Calculated properties

According to r2SCAN, monoclinic ordered In0.5Al0.5P0.25As0.75 in Cm has a lowest optical phonon at the zone centre (negative if imaginary) of 50.09 cm⁻¹.